PBEsol gives VRu2Zn (P4/mmm) a resistivity times mean free path, ρλ (mean over directions) of 9.249 10⁻¹⁶ Ω m², a resistivity times mean free path, ρλ (in the basal plane) of 7.870 10⁻¹⁶ Ω m², a resistivity times mean free path, ρλ (along c) of 14.24 10⁻¹⁶ Ω m², a Poisson's ratio (Hill average) of 0.332, a longitudinal speed of sound in a polycrystal of 6.025 km/s and a transverse speed of sound in a polycrystal of 3.022 km/s.
PBEsol gives BaIrNiCu (R3m) a resistivity times mean free path, ρλ (mean over directions) of 23.17 10⁻¹⁶ Ω m², a resistivity times mean free path, ρλ (in the basal plane) of 16.48 10⁻¹⁶ Ω m², a resistivity times mean free path, ρλ (along c) of 123.1 10⁻¹⁶ Ω m² and a Poisson's ratio (Hill average) of 0.336.
PBEsol gives AgCu2Sn (I-4m2) a resistivity times mean free path, ρλ (mean over directions) of 10.05 10⁻¹⁶ Ω m², a resistivity times mean free path, ρλ (in the basal plane) of 9.736 10⁻¹⁶ Ω m², a resistivity times mean free path, ρλ (along c) of 10.73 10⁻¹⁶ Ω m² and a Poisson's ratio (Hill average) of 0.415.
PBEsol predicts that Hf2CAs (R3m) has a resistivity times mean free path, ρλ (mean over directions) of 10.87 10⁻¹⁶ Ω m², a resistivity times mean free path, ρλ (in the basal plane) of 10.42 10⁻¹⁶ Ω m², a Poisson's ratio (Hill average) of 0.315, a longitudinal speed of sound in a polycrystal of 4.828 km/s, a transverse speed of sound in a polycrystal of 2.507 km/s and an elastic Debye temperature of 335.4 K.
PBEsol gives CuZr2N (R3m) a resistivity times mean free path, ρλ (mean over directions) of 27.45 10⁻¹⁶ Ω m², a resistivity times mean free path, ρλ (in the basal plane) of 24.19 10⁻¹⁶ Ω m², a resistivity times mean free path, ρλ (along c) of 37.58 10⁻¹⁶ Ω m², a Poisson's ratio (Hill average) of 0.349, a longitudinal speed of sound in a polycrystal of 5.531 km/s and a transverse speed of sound in a polycrystal of 2.666 km/s.
PBEsol gives SrCaPtAl (R3m) a resistivity times mean free path, ρλ (mean over directions) of 15.51 10⁻¹⁶ Ω m², a resistivity times mean free path, ρλ (in the basal plane) of 13.82 10⁻¹⁶ Ω m², a resistivity times mean free path, ρλ (along c) of 20.52 10⁻¹⁶ Ω m², a Poisson's ratio (Hill average) of 0.373, a longitudinal speed of sound in a polycrystal of 2.860 km/s and a transverse speed of sound in a polycrystal of 1.288 km/s.
PBEsol predicts that LaPt2Si (R-3m) has a resistivity times mean free path, ρλ (mean over directions) of 12.96 10⁻¹⁶ Ω m², a resistivity times mean free path, ρλ (in the basal plane) of 10.65 10⁻¹⁶ Ω m², a resistivity times mean free path, ρλ (along c) of 22.90 10⁻¹⁶ Ω m², a Poisson's ratio (Hill average) of 0.373, a longitudinal speed of sound in a polycrystal of 3.852 km/s and a transverse speed of sound in a polycrystal of 1.733 km/s.
PBEsol gives ZrRuSi2 (R-3m) a resistivity times mean free path, ρλ (mean over directions) of 14.71 10⁻¹⁶ Ω m², a resistivity times mean free path, ρλ (in the basal plane) of 13.21 10⁻¹⁶ Ω m², a resistivity times mean free path, ρλ (along c) of 19.02 10⁻¹⁶ Ω m², a Poisson's ratio (Hill average) of 0.309, a longitudinal speed of sound in a polycrystal of 6.481 km/s and a transverse speed of sound in a polycrystal of 3.406 km/s.
PBEsol predicts that Au2CuSi (P4/mmm) has a resistivity times mean free path, ρλ (mean over directions) of 9.776 10⁻¹⁶ Ω m², a resistivity times mean free path, ρλ (in the basal plane) of 9.897 10⁻¹⁶ Ω m², a resistivity times mean free path, ρλ (along c) of 9.544 10⁻¹⁶ Ω m² and a Poisson's ratio (Hill average) of 0.423.
PBEsol predicts that SrCo2Ge2 (I4/mmm) (same cell size and shape as SrRu2Ge2) has a resistivity times mean free path, ρλ (mean over directions) of 14.16 10⁻¹⁶ Ω m², a resistivity times mean free path, ρλ (in the basal plane) of 13.55 10⁻¹⁶ Ω m² and a resistivity times mean free path, ρλ (along c) of 15.57 10⁻¹⁶ Ω m².
PBEsol gives WAgPtNi (I-4m2) a resistivity times mean free path, ρλ (mean over directions) of 12.03 10⁻¹⁶ Ω m², a resistivity times mean free path, ρλ (in the basal plane) of 9.834 10⁻¹⁶ Ω m², a resistivity times mean free path, ρλ (along c) of 21.78 10⁻¹⁶ Ω m², a Poisson's ratio (Hill average) of 0.362, a longitudinal speed of sound in a polycrystal of 4.701 km/s and a transverse speed of sound in a polycrystal of 2.183 km/s.
PBEsol gives ZrTiBSe (R3m) a resistivity times mean free path, ρλ (mean over directions) of 15.71 10⁻¹⁶ Ω m², a resistivity times mean free path, ρλ (in the basal plane) of 12.51 10⁻¹⁶ Ω m², a resistivity times mean free path, ρλ (along c) of 32.19 10⁻¹⁶ Ω m², a Poisson's ratio (Hill average) of 0.215, a longitudinal speed of sound in a polycrystal of 6.728 km/s and a transverse speed of sound in a polycrystal of 4.053 km/s.
r2SCAN predicts that WAl2 (Cmcm) (remark: doubtful) has a resistivity times mean free path, ρλ (mean over directions) of 37.18 10⁻¹⁶ Ω m².
PBEsol gives Ca2PtPd (P4/mmm) a resistivity times mean free path, ρλ (mean over directions) of 18.82 10⁻¹⁶ Ω m², a resistivity times mean free path, ρλ (in the basal plane) of 27.53 10⁻¹⁶ Ω m², a resistivity times mean free path, ρλ (along c) of 11.53 10⁻¹⁶ Ω m², a Poisson's ratio (Hill average) of 0.334, a longitudinal speed of sound in a polycrystal of 3.732 km/s and a transverse speed of sound in a polycrystal of 1.864 km/s.
PBEsol gives MoPtNi2 (I-4m2) a resistivity times mean free path, ρλ (mean over directions) of 9.763 10⁻¹⁶ Ω m², a resistivity times mean free path, ρλ (in the basal plane) of 7.795 10⁻¹⁶ Ω m², a resistivity times mean free path, ρλ (along c) of 19.72 10⁻¹⁶ Ω m², a Poisson's ratio (Hill average) of 0.325, a longitudinal speed of sound in a polycrystal of 5.610 km/s and a transverse speed of sound in a polycrystal of 2.856 km/s.
r2SCAN predicts that MoAgNi2 (I-4m2) (same cell size and shape as MoRuNi2) has a resistivity times mean free path, ρλ (mean over directions) of 9.824 10⁻¹⁶ Ω m², a resistivity times mean free path, ρλ (in the basal plane) of 7.686 10⁻¹⁶ Ω m² and a resistivity times mean free path, ρλ (along c) of 22.13 10⁻¹⁶ Ω m².